When an F atom (bonded to Si of the surface) of reacted WF6 (split into F5W (on N) and F (on Si)) on a-Si3N4 carrying 4.3 F and 4.3 NH per square nanometre (adsorbed at an areal density of 0.86/nm²) is calculated with r²SCAN+rVV10 (remark: one small patch, and a learned potential made the glass; the surface is metastable, as it has a lower form; other products may be lower), the fluorine–silicon bond distance to the surface is 1.60 Å and the z − z(top heavy atom of the adsorbate-free surface) is -0.5 Å. When gaseous Cr(CO)3 (name: tricarbonylchromium) is calculated with binary-encounter-Bethe (BEB) theory on G0W0 levels//ωB97X-D3(BJ) (remark: not checked against measurements; a ground state's spin is unsure), the maximum of the total ionization cross section σ_ion(E) for electron collisions is 14.0 Å² and the electron kinetic energy at the ionisation cross-section peak (E_peak) is 90 eV. When one additional C atom incorporated in an amorphous Ta75Si25 matrix (no ZPVE, mean of per-cell values) is calculated with PBEsol on rescaled r²SCAN geometries (remark: not checked against measurements; the glass itself settled at a site, which makes this unsure; a most stable site has a host atom moved to another place, and a lower one may have been missed; for H in metallic glasses such barriers are mostly above the measured ones; a learned potential made the glass), the E_a,diff is 2.58 eV. We ran LDA on r²SCAN+rVV10 geometries on a short-circuited Mo(110)/Hf0.5Zr0.5O2(001)/Mo(110) capacitor with a polar Pca2_1 film (film of 8 cation layers, cation-ordered alloy, lattice-matched bcc Mo, sharp interfaces and one domain, cubic fluorite as the P = 0 reference, first metal plane of the top electrode made of Ta, P up, toward the top interface) (remark: not checked against measurements) and found that its change of the top interface's conduction-band barrier relative to the unmodified interface is -0.24 eV. When the reaction Ni(CH2CHCH2)(Cp)* → Ni(CH2CHCH)(Cp)* + H* on Ni-terminated δ-Ni2Si(100) (axes b < a < c) precovered with 2.9 N(CH3)2 per nm² (1.05 nm² cell) is calculated with optB88-vdW//rev-vdW-DF2 (remark: the same calculation in rev-vdW-DF2 missed its lab check on clean surfaces' barriers; the surface itself rearranges; the layer rearranges into a higher form than its reference, and a lower one may exist), the transition-state energy relative to the gas-phase reactant is -0.49 eV. When interstitial B in Ru2Al3 in I4/mmm (under 1 bar each of B2H6 and H2, if no compound forms) is calculated with PBEsol on rescaled r²SCAN geometries (remark: not checked against measurements), the log10 of the boron solubility (atoms per host atom) at 100 °C is -6.0. We ran DD-PBE0 + transition-state theory with r²SCAN prefactors on H_i in a-In-Si-Zn-O (In:Si:Zn = 3:1:2) (sample #5, 145 atoms) (remark: a learned potential made the glass; the activation energy is too high, to judge by measurements on In-Ga-Zn oxides) and found that its log10(D [cm²/s]) (q = +1, T = 100 °C) is -17.3, its log10(D [cm²/s]) (q = +1, T = 200 °C) is -13.9, its log10(D [cm²/s]) (q = +1, T = 300 °C) is -11.7 and its log10(D [cm²/s]) (q = +1, T = 400 °C) is -10.2. We ran ωB97M-V/SMD//B3LYP-D4 with no outer waters on [Au(C3H3N2)2]- in aqueous media (linear, singlet, ligand bound by 2 ring N; ligand, in any protonation state: imidazole) and found that its HOMO energy level (E_HOMO) is -8.311 eV, its lowest unoccupied molecular orbital (LUMO) energy (state may be diffuse) is 1.298 eV, its continuum solvation energy is -194.4 kJ/mol and its dipole moment (origin at the center of mass) is 2.34 D. We ran DFT (r2SCAN) on a substitutional fluorine impurity at the oxygen site next to a substitutional calcium impurity at the yttrium site in cubic Y2O3 in Ia-3, No. 206 (q = 0, Y site (6 × O, 2.28 Å)) (remark: such values missed their lab check) and found that its O 1s binding-energy shift from the defect-free crystal in the initial-state approximation (average of 2 atoms 2.4 Å from the defect center) is -0.21 eV, its O 1s binding-energy shift from the defect-free crystal in the initial-state approximation (average of 2 atoms 2.8 Å from the defect center) is -0.30 eV, its initial-state O 1s ΔBE referenced to the defect-free host (1 atom, distance to defect center 3.5 Å, algebraic minimum over 2 nonequivalent sites at that distance) is -0.29 eV, its mean O 1s BE shift vs. defect-free bulk in the initial-state approximation (2 atoms 3.5 Å from the defect centre, higher-valued of 2 groups at this distance) is 0.13 eV, its initial-state O 1s ΔBE referenced to the defect-free host (1 atom, distance to defect center 3.7 Å, algebraic minimum over 2 nonequivalent sites at that distance) is 0.02 eV and its initial-state O 1s core-level binding energy shift relative to the pristine crystal for an atom 3.7 Å from the defect center (higher value of 2 inequivalent site types at that distance) is 0.13 eV. When a substitutional cadmium impurity at the scandium site in C-type Sc2O3 (at the 8a Wyckoff position with 6 O nearest neighbours, average distance 2.12 Å) is calculated with DD-RSH-CAM (remark: this charge state isn't settled), the distance between Cd and its nearest neighbor O in the +1 charge state is 2.18 Å, the cadmium displacement from the lattice site in the +1 charge state is 0.00 Å, the distance between Cd and its nearest neighbor O in the -1 charge state is 2.28 Å and the cadmium displacement from the lattice site in the -1 charge state is 0.00 Å. We ran r²SCAN with HSE06 band edges on the titanium interstitial in ordered Ga0.875Al0.125As in F-43m, No. 216 (alloy with an ordered atomic arrangement) (remark: a lower state may be missing) and found that its zero-phonon line for electron capture in charge state +2 is 1.00 eV, its Franck–Condon shift for electron capture at charge +2 is 0.11 eV, its average phonon energy for electron capture in charge state +2 is 25 meV, its S (Huang–Rhys, lower bound) for e⁻ capture at q = +2 is 4.3, its classical CC-diagram barrier to nonradiative electron trapping by a defect of charge +2 is 1.81 eV and its emission bandwidth at 300 K for electron capture by a center of charge +2 is 0.18 eV. When Y on Hf's site next to interstitial Cu in monoclinic HfO2 in P21/c (in its lowest form at each charge) is calculated with hybrid DFT (HSE06) (remark: not checked against measurements), the V_rel (q = +1, E_F = VBM) is 13.0 Å³ and the defect relaxation volume in charge state +1 at E_F = E_CBM is 13.1 Å³. We ran RPBE//r²SCAN+rVV10 on the reaction O(surface) + F2(g) → 2 F(surface) + 1/2 O2(g) on La2O3(0001) (hexagonal), starting from the bare surface, with 3.3 O per square nanometre exchanged for 2 F apiece (1.20 nm² supercell) (remark: not checked against measurements; a rebuilt layer, which a real surface needn't reach) and found that its average ΔE of reaction over the coverage range from zero to the present coverage is -6.03 eV. We ran optB88-vdW//rev-vdW-DF2 on the reaction Ni(tmeda)* → Ni* + tmeda* on Al-terminated Ni2Al3(10-11) (tmeda: tetramethylethylenediamine) (remark: this method puts whole depositions too far uphill) and found that its reaction energy with each species adsorbed separately is 0.19 eV. When the ligand transfer F* + Al(C2H5)3 → C2H5* + AlF(C2H5)2, which hands C2H5 to a top Ga atom (originally bonded to 5 F) on GaF3(01-12) at its fivefold site (2.01 nm² cell) is calculated with rev-vdW-DF2//r²SCAN+rVV10 (remark: r2SCAN+rVV10 missed its lab check on barriers; a lower path may exist), the reaction barrier with respect to the adsorbed reactant is 0.51 eV, the saddle-point energy relative to the separated reactants is -2.01 eV and the E_TS − E_products(ads) is 0.55 eV. When a Ga atom (bonded to 4 O; 3.58 Å from the defect) at interstitial H (charge -1; as H on metal; nearest metals Zn at 1.6 Å, Zn at 1.7 Å, Ga at 2.7 Å, Zn at 3.0 Å and Ga at 3.5 Å) in amorphous gallium zinc oxide with an atomic Ga:Zn ratio of 1:2 is calculated with DFT (r2SCAN) (remark: such values missed their lab check; a learned potential made the glass; usually not the lowest form at this charge; includes a lasting rearrangement of the glass), the ⁷¹Ga QCC (C_Q) is -4.1 MHz and the EFG tensor asymmetry is 0.51. We ran LAK on r²SCAN geometries on an O atom (bonded to 1 In and 2 Ga; 3.79 Å from the defect) at an O vacancy holding one H (charge -1; as H on metal; the missing O was bonded to 2 Ga and 1 Zn; nearest metals Ga at 1.5 Å, Ga at 1.5 Å, Zn at 2.0 Å, Zn at 3.8 Å and In at 3.8 Å) in InGaZnO4 with an amorphous structure (remark: such values missed their lab check; a learned potential made the glass; metals trap two of the electrons, and in HSE06 such forms are almost never as stable as charge +1) and found that its ¹⁷O quadrupolar coupling constant C_Q is 4.68 MHz. When the band of the Hf-O stretch of O bonded to Hf and Zr (mixed with the Zr-O stretch of O bonded to Hf and Zr; one mode per cell) at the reacting site after the step Zr-O-H* + HfCl4 → Zr-O-HfCl3* + HCl (earlier: ZrCl4 binds at O-H and loses Cl as HCl, then H2O replaces the grafted group's Cl with OH, releasing HCl (three times)) on hydroxylated α-cristobalite SiO2(101) (single silanols, 4.9 OH/nm²) (1.6 nm² surface cell) is calculated with DFT-PBEsol (remark: not checked against measurements; the product may have lower forms; less sure, as it couples to atoms that were held; rough, from few k-points), the integrated IR absorption intensity per cell, summed over both in-plane polarisations is 79 km/mol. When Mo_Si-V_Si pair in MoSi2 in I4/mmm, No. 139 is calculated with DFT-PBEsol (remark: the same calculation in r2SCAN missed its lab check on diffusion in compounds; uses lower magnetic states in which it wasn't relaxed; may not be converged with the cell's size), the defect formation energy (effective), E_f^eff, for the on-stoichiometry crystal at 300 °C is 5.48 eV. We ran r²SCAN ΔSCF on HSE06 geometries on an O atom (bonded to 1 Ga at 1.90 Å, 1 Zn at 1.97 Å and 2 In at 2.15 to 2.25 Å; 3.2 Å from the defect's centre; 7.0 Å into the amorphous InGaZnO4 from the other interface) at an O vacancy with added 2 H (charge +2; 6.8 Å into the amorphous InGaZnO4 from the interface) in a stack of a-Al2O3 on a-InGaZnO4 (remark: atoms' shifts narrowly missed their lab check; one small model of the interface; includes a wider rearrangement of the stack; atoms move off their sites) and found that its ΔBE (O 1s, same atom, with defect minus without) is 0.61 eV. We ran r²SCAN on HSE06 geometries on a substitutional nitrogen impurity at the oxygen site next to a substitutional indium impurity at the zinc site in wurtzite ZnO (charge +1, spin 1/2, about C1 symmetry, nucleus: Zn with 3 O at 1.96 to 1.99 Å and 1 N at 1.98 Å, 1.98 Å from the atom with the most spin) and found that its zinc-67 nuclear quadrupole coupling constant (NQCC) is 9.56 MHz and its atomic spin population (Voronoi partitioning) is 0.023 electrons. When (100) cleavage through a layer of substitutional Sb on Fe sites in Fe in Im-3m, No. 229 (Sb coverage 3.22 atoms nm⁻² or 1 per 4 primitive 1×1 cells, no net cell charge, cleavage through a 1.39 Å interlayer gap) is calculated with RPBE on rescaled PBEsol geometries (remark: not checked against measurements), the Griffith work of fracture after relaxation (both fracture surfaces together) is 3.24 J/m2. When the reaction HfNI3* → HfNI2* + I* on Hf/N-terminated HfN(100) is calculated with RPBE//rev-vdW-DF2 (remark: the saddle has no imaginary mode on a rigid slab), the activation energy from the adsorbed reactant is 0.26 eV. When gaseous IrCp(vtms)(CO)⁻ (doublet, anion of: carbonyl(cyclopentadienyl)(vinyltrimethylsilane)iridium) is calculated with ωB97X-D3(BJ) (remark: the ion is at best metastable), the Hirshfeld spin population on the vinyltrimethylsilane ligand is 0.11 and the unpaired spin population on the carbon monoxide ligand from Hirshfeld analysis is 0.10. When an adatom of Al on free-standing monolayer SnS (puckered) is calculated with rev-vdW-DF2 (remark: not checked against measurements), the formation energy of the neutral defect relative to bulk fcc Al is 1.63 eV. When the removal of one surface atom as IrO2(g) on initially unpassivated iridium (100) surface with oxygen adsorbed to an areal density of 6.8 atoms/nm² (1.18 nm² supercell) is calculated with r²SCAN+rVV10 (remark: not checked against measurements; an upper bound), the ΔE_removal at the most favorable site found, with any ligands drawn from the surface is 6.97 eV. When an In atom (bonded to 6 O; 3.65 Å from the defect) at interstitial H (charge -1; as a hydroxyl; nearest metals In at 2.7 Å, In at 2.8 Å, Zn at 2.9 Å, In at 3.2 Å and In at 3.3 Å) in amorphous indium gallium zinc oxide with an atomic ratio of In:Ga:Zn = 10:1:1 is calculated with DFT (r2SCAN) (remark: not checked against measurements; a learned potential made the glass; it may ionize in a larger cell; metals trap two of the electrons, and in HSE06 such forms are almost never as stable as charge +1; without the cell's charged background, about 0.2 eV higher per unit of positive charge; with the core hole its sign may differ), the initial-state In 1s core-level shift (CLS) from the mean In binding energy in the defect-free film is 0.02 eV and the ΔE_B(In 1s, initial state) with respect to the same site in the defect-free cell is 0.14 eV. When an N atom (bonded to 2 Si at 1.73 to 1.75 Å and 1 Ga at 1.94 Å; 0.0 Å from the defect's centre; 1.2 Å into the amorphous Si3N4 from the interface at the Ga face (0001) of GaN) at an N dangling bond (backed by two Si and one Ga) (charge -1; 1.2 Å into the amorphous Si3N4 from the interface at the Ga face (0001) of GaN) in a stack of Si3N4 on the polar faces of GaN is calculated with HSE06 ΔSCF (remark: atoms' shifts narrowly missed their lab check; one small model of the interface), the ΔBE (N 1s, same atom, with defect minus without) is -2.54 eV. We ran r²SCAN on r²SCAN+rVV10 geometries on reacted GeCl4 (split into Ge (on Si) and 4 × Cl (on Ti)) on clean C54 TiSi2(001) surface (adsorbed at an areal density of 0.64/nm²) (remark: the thin slab distorts; the surface is metastable, as it has a lower form; other products may be lower) and found that its work function with the adsorbate present is 4.80 eV. We ran optB88-vdW//rev-vdW-DF2 on AlHF* → AlF* + H* on the Al-terminated NiAl(100) surface (remark: this method puts whole depositions too far uphill) and found that its reaction energy with each species adsorbed separately is -0.32 eV. When Si on Ga's site next to Zn on Ga's site in wurtzite GaN in P63mc (charge 0, C1 symmetry, local vibrational mode: the highest of 8, mainly a stretch of N-Si) is calculated with HSE06 at r²SCAN's lattice, the harmonic frequency is 837 1/cm. We ran ωB97M-V/SMD//B3LYP-D4 with no outer waters on the aqueous species La(C6H6O7)(H2O)7⁺ (capped square antiprismatic, singlet, ligand bound by 2 carboxyl O, protonated at alcohol O and carboxyl O; ligand, in any protonation state: citrate) and found that its IAO partial charge of La is 1.67 e, its intrinsic atomic orbital charge on the citrate ligand is -1.51 e, its IAO group charge averaged over the water ligands is 0.12 e and its intrinsic atomic orbital (IAO) charge of the most positive hydrogen is 0.428 e.